First-principles data

At the harmonic transition-state theory on optB88-vdW//rev-vdW-DF2 level, Si3H8(ads) → SiH3SiH2SiH2(ads) + H(ads) on WSi2(112) (tetragonal, Si termination, O precoverage 12.9 nm⁻²) (simulation cell of 1.24 nm² in the surface plane) (remark: the same calculation in rev-vdW-DF2 missed its lab check on clean surfaces' barriers; the surface itself rearranges; it may split as it lands; may include a further rebuilding of the surface) shows a decadic logarithm of the forward rate coefficient in s⁻¹ at 200 °C of -0.7, a decadic logarithm of the forward rate coefficient in s⁻¹ at 300 °C of 1.6 and a decadic logarithm of the forward rate coefficient in s⁻¹ at 400 °C of 3.3.